DFT results

Calculations on an adlayer of CHC on the Si termination of NbSi₂(101̄2) (slab cell with a surface area of 1.53 nm²) with r²SCAN+rVV10//rev-vdW-DF2 (remark: not checked against measurements; the surface itself rearranges; lies above a mixture of thinner and denser layers in rev-vdW-DF2) yield an E_f per adsorbate at 9.8 nm⁻² (average, referenced to CH₄(g) and H₂(g)) of 3.54 eV.

With rev-vdW-DF2, we obtain for surface-bound SiF on the (211) facet of iridium (slab cell with a surface area of 1.09 nm²) (remark: at best metastable in rev-vdW-DF2; a forced packing, past saturation) a mean formation energy per adsorbate at 12.8 per nm², referenced to HF(g), SiH₄(g) and H₂(g) of -2.57 eV.

Calculations on CN overlayer on CoSi(100) with both Co and Si exposed (slab cell with a surface area of 1.17 nm²) with optB88-vdW//rev-vdW-DF2 (remark: not checked against measurements; the surface itself rearranges; at best metastable in rev-vdW-DF2; may be far too high, as forms that rebuild the surface were set aside) yield a mean formation energy per adsorbate at 11.9 per nm², referenced to CH₄(g), NH₃(g) and H₂(g) of 2.93 eV.

Calculations on atomic H overlayer on the Hf-N co-terminated (100) face of HfN (slab cell with a surface area of 1.03 nm²) with RPBE//rev-vdW-DF2 (remark: not checked against measurements; the program warned about an electronic state) yield an E_f per adsorbate at 1.0 nm⁻² (average, referenced to H₂(g)) of -0.36 eV, an E_f per adsorbate at 3.9 nm⁻² (average, referenced to H₂(g)) of -0.24 eV, an E_f per adsorbate at 9.7 nm⁻² (average, referenced to H₂(g)) of -0.16 eV, an E_f per adsorbate at 11.7 nm⁻² (average, referenced to H₂(g)) of -0.16 eV, an E_f per adsorbate at 13.6 nm⁻² (average, referenced to H₂(g)) of -0.17 eV and an E_f per adsorbate at 15.6 nm⁻² (average, referenced to H₂(g)) of -0.17 eV.

Calculations on an adlayer of atomic O on Si-terminated tetragonal WSi2(112) (1.24 nm² cell) with r²SCAN+rVV10//rev-vdW-DF2 (remark: not checked against measurements; lies above a mixture of thinner and denser layers in rev-vdW-DF2) yield an E_f per adsorbate at 2.4 nm⁻² (average, referenced to O₂(g)) of -3.63 eV and an E_f per adsorbate at 4.8 nm⁻² (average, referenced to O₂(g)) of -3.69 eV.

With r²SCAN+rVV10//rev-vdW-DF2, we obtain for an N,N'-dimethylacetamidinate (Me-amd) adlayer on Ni/Si-terminated NiSi(111) (1.54 nm² cell, Me-amd: N,N'-dimethylacetamidinate) (remark: not checked against measurements; the surface itself rearranges; a forced packing, past saturation) a mean formation energy per adsorbate at 5.2 per nm², referenced to CH₄(g), NH₃(g) and H₂(g) of 5.11 eV.

With rev-vdW-DF2, we obtain for surface-bound (CH₃)₃CN on the (110) facet of molybdenum (slab cell with a surface area of 1.12 nm²) (remark: not checked against measurements; a forced packing, past saturation) a mean formation energy per adsorbate at 4.5 per nm², referenced to CH₄(g), NH₃(g) and H₂(g) of 1.88 eV.

Calculations on an adlayer of MoCp on Mo/N-terminated β-Mo2N(001) (slab cell with a surface area of 1.08 nm²) with optB88-vdW//rev-vdW-DF2 (remark: not checked against measurements) yield an E_form per adsorbate (mean, 0.9 nm⁻², reference states Mo(s), CH₄(g), H₂(g)) of 4.99 eV, an E_form per adsorbate (mean, 2.8 nm⁻², reference states Mo(s), CH₄(g), H₂(g)) of 4.70 eV, an E_form per adsorbate (mean, 3.7 nm⁻², reference states Mo(s), CH₄(g), H₂(g)) of 4.91 eV and an E_form per adsorbate (mean, 4.6 nm⁻², reference states Mo(s), CH₄(g), H₂(g)) of 5.24 eV.

With rev-vdW-DF2, we obtain for adsorbed layer of P atoms on Al-terminated RuAl(100) (slab cell with a surface area of 1.07 nm²) (remark: not checked against measurements; at best metastable in rev-vdW-DF2) an E_f per adsorbate at 14.9 nm⁻² (average, referenced to PH₃(g) and H₂(g)) of -0.42 eV.

With RPBE//rev-vdW-DF2, we obtain for adsorbed layer of C atoms on Ni(111) (slab cell with a surface area of 0.85 nm²) (remark: not checked against measurements) an E_f per adsorbate at 1.2 nm⁻² (average, referenced to CH₄(g) and H₂(g)) of 2.03 eV and an E_f per adsorbate at 4.7 nm⁻² (average, referenced to CH₄(g) and H₂(g)) of 2.03 eV.

With r²SCAN+rVV10//rev-vdW-DF2, we obtain for adsorbed SiH₃ on Si-terminated PtSi(011), with lattice axes ordered b < a < c (slab cell with a surface area of 1.58 nm²) (remark: not checked against measurements; the surface itself rearranges; a forced packing, past saturation) an E_f per adsorbate at 10.8 nm⁻² (average, referenced to SiH₄(g) and H₂(g)) of 0.13 eV.

Calculations on a layer of NH₂ adsorbed on the silicon-terminated (101̄1) face of hexagonal-phase MoSi₂ (slab cell with a surface area of 1.07 nm²) with optB88-vdW//rev-vdW-DF2 (remark: not checked against measurements; the surface itself rearranges) yield an E_f per adsorbate at 7.5 nm⁻² (average, referenced to NH₃(g) and H₂(g)) of -0.86 eV, an E_f per adsorbate at 9.4 nm⁻² (average, referenced to NH₃(g) and H₂(g)) of -0.79 eV, an E_f per adsorbate at 11.2 nm⁻² (average, referenced to NH₃(g) and H₂(g)) of -0.74 eV, an E_f per adsorbate at 12.2 nm⁻² (average, referenced to NH₃(g) and H₂(g)) of -0.69 eV and an E_f per adsorbate at 13.1 nm⁻² (average, referenced to NH₃(g) and H₂(g)) of -0.58 eV.

Calculations on the (CH₃)₃CN-covered N-terminated ε-TaN(101̄1) surface (slab cell with a surface area of 1.96 nm²) with optB88-vdW//rev-vdW-DF2 (remark: not checked against measurements) yield a mean formation energy per adsorbate at 0.5 per nm², referenced to CH₄(g), NH₃(g) and H₂(g) of 0.38 eV, a mean formation energy per adsorbate at 1.0 per nm², referenced to CH₄(g), NH₃(g) and H₂(g) of 0.34 eV, a mean formation energy per adsorbate at 1.5 per nm², referenced to CH₄(g), NH₃(g) and H₂(g) of 0.34 eV, a mean formation energy per adsorbate at 2.0 per nm², referenced to CH₄(g), NH₃(g) and H₂(g) of 0.35 eV, a mean formation energy per adsorbate at 2.6 per nm², referenced to CH₄(g), NH₃(g) and H₂(g) of 0.42 eV and a mean formation energy per adsorbate at 3.1 per nm², referenced to CH₄(g), NH₃(g) and H₂(g) of 0.51 eV.

With r²SCAN+rVV10//rev-vdW-DF2, we obtain for the I(ad) layer on Sc/Si-terminated ScSi(010) (cell edges c < a < b) (slab cell with a surface area of 1.16 nm²) (remark: not checked against measurements; at best metastable in rev-vdW-DF2; a forced packing, past saturation; the program warned about an electronic state) an E_f per adsorbate at 7.7 nm⁻² (average, referenced to I2(g)) of -1.96 eV.

With optB88-vdW//rev-vdW-DF2, we obtain for NH₂ overlayer on CoSi₂(110) with both Co and Si exposed (slab cell with a surface area of 1.21 nm²) (remark: not checked against measurements; the surface itself rearranges; at best metastable in rev-vdW-DF2; a forced packing, past saturation) an E_f per adsorbate at 14.8 nm⁻² (average, referenced to NH₃(g) and H₂(g)) of -0.01 eV.

With r²SCAN+rVV10//rev-vdW-DF2, we obtain for adsorbed layer of C atoms on Al-terminated Al₃Ta(110) (slab cell with a surface area of 1.4 nm²) (remark: not checked against measurements) an E_f per adsorbate at 0.7 nm⁻² (average, referenced to CH₄(g) and H₂(g)) of 2.85 eV.

Calculations on surface-bound OH on the (110) facet of tungsten (slab cell with a surface area of 1.14 nm²) with optB88-vdW//rev-vdW-DF2 yield an E_f per adsorbate at 12.3 nm⁻² (average, referenced to H₂O(g) and H₂(g)) of -1.30 eV, an E_f per adsorbate at 14.1 nm⁻² (average, referenced to H₂O(g) and H₂(g)) of -1.26 eV and an E_f per adsorbate at 14.9 nm⁻² (average, referenced to H₂O(g) and H₂(g)) of -1.16 eV.

With rev-vdW-DF2, we obtain for EtCp/Ru(101̄5) (slab cell with a surface area of 1.69 nm²) (remark: not checked against measurements; a forced packing, past saturation) an E_f per adsorbate at 4.7 nm⁻² (average, referenced to CH₄(g) and H₂(g)) of 6.04 eV.

With optB88-vdW//rev-vdW-DF2, we obtain for CN adlayer/TiSi(210) (Si-terminated, b < c < a) (slab cell with a surface area of 0.97 nm²) (remark: not checked against measurements; the surface itself rearranges; at best metastable in rev-vdW-DF2) a mean formation energy per adsorbate at 11.3 per nm², referenced to CH₄(g), NH₃(g) and H₂(g) of 2.79 eV.

Calculations on an adlayer of N(CH₃)₂ on the Si termination of NiSi₂(111) (slab cell with a surface area of 1.15 nm²) with r²SCAN+rVV10//rev-vdW-DF2 (remark: not checked against measurements) yield a mean formation energy per adsorbate at 0.9 per nm², referenced to CH₄(g), NH₃(g) and H₂(g) of 1.00 eV, a mean formation energy per adsorbate at 1.7 per nm², referenced to CH₄(g), NH₃(g) and H₂(g) of 1.00 eV, a mean formation energy per adsorbate at 2.6 per nm², referenced to CH₄(g), NH₃(g) and H₂(g) of 1.02 eV, a mean formation energy per adsorbate at 3.5 per nm², referenced to CH₄(g), NH₃(g) and H₂(g) of 1.07 eV, a mean formation energy per adsorbate at 4.3 per nm², referenced to CH₄(g), NH₃(g) and H₂(g) of 1.20 eV and a mean formation energy per adsorbate at 5.2 per nm², referenced to CH₄(g), NH₃(g) and H₂(g) of 1.41 eV.

With r²SCAN+rVV10//rev-vdW-DF2, we obtain for an adlayer of MeCp on Al/Sc-terminated Al3Sc(111) (2.03 nm² cell) (remark: not checked against measurements; the surface itself rearranges) an E_f per adsorbate at 2.5 nm⁻² (average, referenced to CH₄(g) and H₂(g)) of 5.95 eV, an E_f per adsorbate at 3.0 nm⁻² (average, referenced to CH₄(g) and H₂(g)) of 6.08 eV, an E_f per adsorbate at 3.4 nm⁻² (average, referenced to CH₄(g) and H₂(g)) of 6.27 eV and an E_f per adsorbate at 3.9 nm⁻² (average, referenced to CH₄(g) and H₂(g)) of 6.63 eV.

Calculations on an adlayer of N(CH₃)₂ on the Si termination of Mo₅Si₃(110) (slab cell with a surface area of 1.01 nm²) with rev-vdW-DF2 (remark: not checked against measurements; the surface itself rearranges; a forced packing, past saturation) yield a mean formation energy per adsorbate at 8.0 per nm², referenced to CH₄(g), NH₃(g) and H₂(g) of 2.89 eV.

Calculations on an adlayer of MeCp on Si-terminated ZrSi2(021) (axes c < a < b) (slab cell with a surface area of 1.53 nm²) with rev-vdW-DF2 (remark: not checked against measurements) yield an E_f per adsorbate at 4.6 nm⁻² (average, referenced to CH₄(g) and H₂(g)) of 6.15 eV.

With rev-vdW-DF2, we obtain for SiH adlayer/HfSi(210) (Si-terminated, b < c < a) (slab cell with a surface area of 1.07 nm²) (remark: not checked against measurements) an E_f per adsorbate at 14.0 nm⁻² (average, referenced to SiH₄(g) and H₂(g)) of -0.26 eV and an E_f per adsorbate at 15.0 nm⁻² (average, referenced to SiH₄(g) and H₂(g)) of -0.19 eV.

Calculations on the C49-TiSi₂(021) slab (bulk axes a < c < b) with a layer of O adatoms on its Si-terminated surface (slab cell with a surface area of 1.36 nm²) with optB88-vdW//rev-vdW-DF2 (remark: not checked against measurements; the surface itself rearranges; may be far too high, as forms that rebuild the surface were set aside) yield an E_f per adsorbate at 14.7 nm⁻² (average, referenced to O₂(g)) of -3.80 eV and an E_f per adsorbate at 16.9 nm⁻² (average, referenced to O₂(g)) of -3.81 eV.

Calculations on an adlayer of NiCp on Ni-terminated δ-Ni2Si(100) (axes b < a < c) (1.05 nm² cell) with RPBE//rev-vdW-DF2 (remark: not checked against measurements; lies above a mixture of thinner and denser layers in rev-vdW-DF2) yield an E_form per adsorbate (mean, 2.9 nm⁻², reference states Ni(s), CH₄(g), H₂(g)) of 6.42 eV.

With rev-vdW-DF2, we obtain for atomic N overlayer on the Al-Ir co-terminated (110) face of IrAl (slab cell with a surface area of 1.02 nm²) (remark: not checked against measurements; the surface itself rearranges; lies above a mixture of thinner and denser layers in rev-vdW-DF2) an E_f per adsorbate at 7.8 nm⁻² (average, referenced to N₂(g)) of 0.26 eV and an E_f per adsorbate at 9.8 nm⁻² (average, referenced to N₂(g)) of 0.30 eV.

Calculations on an N,N'-dimethylacetamidinate (Me-amd) adlayer on Al/Ni-terminated NiAl(110) (1.64 nm² cell, Me-amd: N,N'-dimethylacetamidinate) with RPBE//rev-vdW-DF2 (remark: not checked against measurements; the surface itself rearranges; at best metastable in rev-vdW-DF2; a forced packing, past saturation) yield a mean formation energy per adsorbate at 4.9 per nm², referenced to CH₄(g), NH₃(g) and H₂(g) of 7.64 eV.

With RPBE//rev-vdW-DF2, we obtain for surface-bound CHC on the (111) facet of rhodium (slab cell with a surface area of 1.01 nm²) an E_f per adsorbate at 1.0 nm⁻² (average, referenced to CH₄(g) and H₂(g)) of 3.20 eV, an E_f per adsorbate at 2.0 nm⁻² (average, referenced to CH₄(g) and H₂(g)) of 3.23 eV and an E_f per adsorbate at 3.0 nm⁻² (average, referenced to CH₄(g) and H₂(g)) of 3.25 eV.

With r²SCAN+rVV10//rev-vdW-DF2, we obtain for an adlayer of TiCp on Al-terminated γ-TiAl(110) (slab cell with a surface area of 1.83 nm²) (remark: not checked against measurements; the energy of spin polarization is rev-vdW-DF2's; the program warned about an electronic state; the slab's lower magnetic state isn't used) an E_form per adsorbate (mean, 0.5 nm⁻², reference states Ti(s), CH₄(g), H₂(g)) of 4.37 eV, an E_form per adsorbate (mean, 1.1 nm⁻², reference states Ti(s), CH₄(g), H₂(g)) of 4.36 eV, an E_form per adsorbate (mean, 1.6 nm⁻², reference states Ti(s), CH₄(g), H₂(g)) of 4.33 eV, an E_form per adsorbate (mean, 2.2 nm⁻², reference states Ti(s), CH₄(g), H₂(g)) of 4.31 eV, an E_form per adsorbate (mean, 3.3 nm⁻², reference states Ti(s), CH₄(g), H₂(g)) of 4.50 eV and an E_form per adsorbate (mean, 3.8 nm⁻², reference states Ti(s), CH₄(g), H₂(g)) of 4.59 eV.

Calculations on an adlayer of OH on the Si termination of TaSi₂(101̄2) (slab cell with a surface area of 1.53 nm²) with r²SCAN+rVV10//rev-vdW-DF2 (remark: not checked against measurements; the surface itself rearranges; may be far too high, as forms that rebuild the surface were set aside) yield an E_f per adsorbate at 13.8 nm⁻² (average, referenced to H₂O(g) and H₂(g)) of -1.12 eV and an E_f per adsorbate at 17.7 nm⁻² (average, referenced to H₂O(g) and H₂(g)) of -1.02 eV.

Calculations on SiF on CsCl-type RuSi(110) with mixed Ru/Si termination (slab cell with a surface area of 0.97 nm²) with RPBE//rev-vdW-DF2 (remark: not checked against measurements; the surface itself rearranges) yield a mean formation energy per adsorbate at 9.3 per nm², referenced to HF(g), SiH₄(g) and H₂(g) of -1.06 eV, a mean formation energy per adsorbate at 10.3 per nm², referenced to HF(g), SiH₄(g) and H₂(g) of -1.02 eV and a mean formation energy per adsorbate at 12.3 per nm², referenced to HF(g), SiH₄(g) and H₂(g) of -0.77 eV.